{"compound": "formation of RhH2(NH2)(PF3)3 from RhH(PF3)3 and NH3 by gas-phase oxidative addition", "method": "transition-state theory with Eckart tunneling on PW6B95-D3(BJ)//ωB97X-D3(BJ)", "remark": "the same calculation in ωB97M-V missed its lab check on rates; in ωB97M-V at 300 °C it's limited by the product's own Gibbs energy, so only an upper bound; a species has a lower, rearranged form; needs a change of spin, so may be far slower; may be far slower at low pressure; a path in another spin may be far faster; a species is a high-lying triplet, not what would really form", "log10 of the HPL rate coefficient (cm³ molecule⁻¹ s⁻¹) on the singlet PES at 100 °C": -49.3, "log10 of the HPL rate coefficient (cm³ molecule⁻¹ s⁻¹) on the singlet PES at 200 °C": -41.2, "log10 of the HPL rate coefficient (cm³ molecule⁻¹ s⁻¹) on the singlet PES at 300 °C": -35.9, "log10 of the HPL rate coefficient (cm³ molecule⁻¹ s⁻¹) on the singlet PES at 400 °C": -32.1}
{"compound": "reaction of PtF5I with HI to form PtF4I2 and HF in the gas phase", "method": "transition-state theory with Eckart tunneling on ωB97M-V//ωB97X-D3(BJ)", "remark": "this method missed its lab check on rates; in ωB97M-V at 300 °C it's limited by collisions, so only an upper bound; a lower saddle may exist; one step's saddle wasn't found in DFT; overstated, as the saddle lies below the reactants; strong spin-orbit coupling is left out", "log₁₀[k∞(100 °C)/(cm³ molec⁻¹ s⁻¹)]": -9.7, "log₁₀[k∞(200 °C)/(cm³ molec⁻¹ s⁻¹)]": -9.6, "log₁₀[k∞(300 °C)/(cm³ molec⁻¹ s⁻¹)]": -9.6, "log₁₀[k∞(400 °C)/(cm³ molec⁻¹ s⁻¹)]": -9.5}
{"compound": "reaction of AlH(CH3)F with HF to form AlHF2 and CH4 in the gas phase", "method": "transition-state theory with Eckart tunneling on PBE0-D3(BJ)//ωB97X-D3(BJ)", "remark": "the same calculation in ωB97M-V missed its lab check on rates; overstated, as the saddle lies below the reactants", "log₁₀[k∞(100 °C)/(cm³ molec⁻¹ s⁻¹)]": -9.8, "log₁₀[k∞(200 °C)/(cm³ molec⁻¹ s⁻¹)]": -10.4, "log₁₀[k∞(300 °C)/(cm³ molec⁻¹ s⁻¹)]": -10.8, "log₁₀[k∞(400 °C)/(cm³ molec⁻¹ s⁻¹)]": -11.0}
{"compound": "gas-phase ligand exchange via proton transfer NbI5 + HN(CH3)2 → Nb(N(CH3)2)I4 + HI", "method": "transition-state theory with Eckart tunneling on r²SCAN-D4//ωB97X-D3(BJ)", "remark": "the same calculation in ωB97M-V missed its lab check on rates; one step's saddle wasn't found in DFT", "log₁₀[k∞(100 °C)/(cm³ molec⁻¹ s⁻¹)]": -15.2, "log₁₀[k∞(200 °C)/(cm³ molec⁻¹ s⁻¹)]": -15.1, "log₁₀[k∞(300 °C)/(cm³ molec⁻¹ s⁻¹)]": -14.9, "log₁₀[k∞(400 °C)/(cm³ molec⁻¹ s⁻¹)]": -14.8}